DFT results

At the ωB97X-D3(BJ) level, gaseous PtCl3⁺ (singlet, cation of: platinum trichloride) shows a zero-point energy of 0.107 eV.
According to ωB97X-D3(BJ), gaseous ZrHCl3⁻ (doublet, anion of: trichlorohydridozirconium) has a zero-point energy of 0.226 eV, a lowest harmonic vibrational frequency of 70 cm^-1 and a highest harmonic vibrational frequency of 1572 cm^-1.
According to ωB97X-D3(BJ), gaseous ReO3Me (name: methyltrioxorhenium) has a zero-point energy of 1.268 eV, a lowest harmonic vibrational frequency of 170 cm^-1 and a highest harmonic vibrational frequency of 3177 cm^-1.
At the ωB97X-D3(BJ) level, gaseous RuClBr2 (name: dibromochlororuthenium) shows a zero-point energy of 0.077 eV.
According to ωB97X-D3(BJ), gaseous MoF5(NCO)⁻ (doublet, anion of: pentafluoro(isocyanato)molybdenum) (remark: a structure keeps a stray imaginary mode) has a zero-point energy of 0.631 eV.
According to ωB97X-D3(BJ), gaseous Mo(OAc)2⁺ (quartet, cation of: bis(acetato)molybdenum) has a zero-point energy of 2.811 eV.
According to ωB97X-D3(BJ), gaseous NiMe2⁺ (doublet, cation of: dimethylnickel) has a zero-point energy of 1.955 eV.
At the ωB97X-D3(BJ) level, gaseous CoCp(CO)(NH3)⁻ (doublet, in loosely held pieces, anion of: ammine(carbonyl)(cyclopentadienyl)cobalt) shows a zero-point energy of 3.427 eV.